First-principles data

[r²SCAN] Sc6IrSn2 (P-62m): real permittivity ε′ at 633 nm = 3.6, ε2 at 633 nm = 11
[r²SCAN] La8 Sn5 Te1 (I-4): incompressibility = 50 GPa
[HSE] N2 Sr4 Te1 (Cmcm): theoretical minimum vertical gap between the valence and conduction bands = 1.36 eV, theoretical E_gap with SO coupling = 1.04 eV, theoretical minimum direct band gap with spin-orbit coupling = 1.35 eV
[r²SCAN] RhZn3 (I4/mmm): resistivity–mean free path product along the worst axis = 12.0 ×10⁻¹⁶ Ω m²
[r²SCAN] Au7 Cu1 Ga2 Sb2 (I4/mmm): electric field gradient (EFG) Vzz at copper nuclei = -0.32 ×10²¹ V/m², asymmetry parameter η of the Cu EFG tensor = 0.07, size of the Cu NMR quadrupolar coupling CQ = 1.71 MHz, highest NQR transition frequency for Cu = 0.856 MHz, electric field gradient (EFG) Vzz at gallium nuclei = -11.4 ×10²¹ V/m², asymmetry parameter η of the Ga EFG tensor = 0.00
[r²SCAN] O4 Os1 Rb4 (I4/m), 189Os Mössbauer parameters: Os isomer shift relative to a ¹⁸⁹Ir source = -1.83 mm/s
[r2SCAN+rVV10 shifted to the HSE06 gap] Ba2SnS4 (Pna21): refractive index for 589 nm light polarised parallel to the a-axis = 2.32, refractive index nb at 589 nm = 2.30, index of refraction for c-polarized light (589 nm) = 2.31
[r²SCAN] B2 Ba2 O6 Zn1 (R-3m): E_hull = 22 meV per atom, atomization energy per atom = 5.90 eV/atom, density ρ = 5.53 g cm⁻³
[r²SCAN] Mn2 Pt6 Zn1 (P4_2/mnm): magnetic moment = 0.00 μ_B/atom
[HSE] NaZn2AlTe4 (I-42m): theoretical VBM–CBM gap = 2.19 eV
[r²SCAN] Ir2 Mg2 Ti1 (Cmmm): electric field gradient (EFG) Vzz at magnesium nuclei = 1.01 ×10²¹ V/m², asymmetry parameter η of the Mg EFG tensor = 0.56, size of the Mg NMR quadrupolar coupling CQ = 4.88 MHz, highest NQR transition frequency for Mg = 1.39 MHz, electric field gradient (EFG) Vzz at titanium nuclei = 0.47 ×10²¹ V/m², asymmetry parameter η of the Ti EFG tensor = 0.51
[HSE] As6 O24 Sr1 Zr4 (R-3): theoretical minimum vertical gap between the valence and conduction bands = 6.42 eV, theoretical E_gap with SO coupling = 6.41 eV
[r²SCAN] Ge4 La2 Pd1 Zn3 (P-4m2): V/N = 19.6 Å³ per atom
[r2SCAN shifted to the HSE06 gap] Ce3 Na4 Pu1 S8 (R-3m): photon energy at which the direct absorption coefficient reaches 1 μm⁻¹ = 2.78 eV, theoretical excess of the optical onset over the energy gap = 0.00 eV, photon energy at which the direct absorption coefficient reaches 10 μm⁻¹ = 4.84 eV, absorption coefficient at 589 nm from direct transitions = 0.00 per μm, ideal solar cell efficiency η (thickness L = 0.5 μm, direct absorption) = 4.5 %
[r²SCAN] Ge2 Ir3 La1 (P6/mmm): absorption cross section per unit volume of a small sphere in water from 400 to 700 nm = 19 μm²/μm³, absorption cross section per unit volume of a small sphere in water from 700 to 1350 nm = 2.5 μm²/μm³
[r2SCAN+rVV10] Ba1 Hg1 S2 (Pmc2_1): average electron effective mass = 0.39 m_0